Computed values

- Y2CuO4 in Cmce: rev-vdW-DF2 near-Fermi-level density of states (DOS, window half-width ≈ 0.4 eV) 0.139 states/eV per atom
- rock-salt InAs, silicon dopant on an arsenic site, with 6.25% silicon: HSE near-Fermi-level density of states (DOS, window half-width ≈ 0.4 eV) 0.463 states/eV per atom
- Mn2Fe3Co2, thin (110)-oriented layer, thickness: approx. 11 Å, indexing: ordered cell: GGA-PBEsol lattice constant a 2.409 angstrom, b-axis length 8.293 angstrom, average nearest-neighbor distance 2.343 angstrom, thickness t measured between outermost atomic centres 10.60 angstrom
- cubic BaPt4In in F-43m, neutral barium vacancy, 24-atom simulation cell: rMS-RPBEl near-Fermi-level density of states (DOS, window half-width ≈ 0.4 eV) 0.634 states/eV per atom
- rhombohedral Ba2GaAl in R3m: r2SCAN+SOC near-Fermi-level density of states (DOS, window half-width ≈ 0.4 eV) 0.756 states/eV per atom
- hexagonal Ti4SiC2Sb in P-6m2, neutral titanium-on-antimony antisite, 32-atom supercell, elemental reference states: rev-vdW-DF2 (remark: doubtful: it includes the strain energy of another functional's geometry) formation enthalpy 0.44 eV
- tetragonal Sc3Ir2Zn(1 1 0) surface in P4/mmm, film 9.0 angstroms in thickness: r2SCAN+SOC work function 3.94 eV
- tetragonal In2SbSe(1 1 0) surface in P4/mmm, film 8.9 angstroms in thickness: GGA-PBEsol (remark: doubtful) work function 4.30 eV